Computed values

compound  space group  case  theory  remark  result
Pb₂Ge₂S₃Se  R3̄m, no. 166  -  PBEsol  -  heat of formation -0.39 eV/atom
YScN₂  P3m1, no. 156  -  r²SCAN+SOC  -  me* 0.22 m_0
HfAu₂  P6/mmm, no. 191  -  N12  -  density of states within about 0.2 eV of the Fermi energy 0.486 states/eV per atom; average Fermi velocity 6.117 10⁵ m/s
SiGeS₂Se₂  C2/m, no. 12  -  rVV10  -  a-axis lattice constant 6.059 angstrom; unit cell dimension b 3.487 angstrom; c 12.11 angstrom; ρ 4.191 g/cm3; ⟨dNN⟩ 2.481 angstrom; average nearest-neighbor distance around Si (CN = 6) 2.398 angstrom
PtSnSeS₂  C2/m, no. 12  -0.75% biaxial strain in the (010) plane  r²SCAN+rVV10  -  frequency of the lowest Γ-point optical mode (negative values denote imaginary frequencies) 30.12 cm^-1
Ir₅Ni  P4/mmm, no. 123  -  r2SCAN  -  frequency of the lowest Γ-point optical mode (negative values denote imaginary frequencies) 81.08 cm^-1
P-Ti₃AlC  -  -  LDA  -  mean atomic volume 13.9 A^3/atom
Rh₃Ga₂Al  P4/mmm, no. 123  on the lattice of Co3Ga2Al  BEEF-vdW  -  density of states within about 0.2 eV of the Fermi energy 0.301 states/eV per atom
Ga₂In₅As₂Sb₅  R3m, no. 160  -  MACE-MPA-0 (machine-learned potential)  without LO-TO splitting  highest Γ-point phonon frequency 221 cm^-1
AgBGeO₄  I4̄, no. 82  -  PBEsol  -  heat of formation -1.62 eV/atom
AlVO₄  Fd3̄m, no. 227  -  PBEsol  -  computed energy band gap 2.91 eV
YSi₂NbO₈  I4̄, no. 82  -  r2SCAN  -  mean atomic volume 10.0 A^3/atom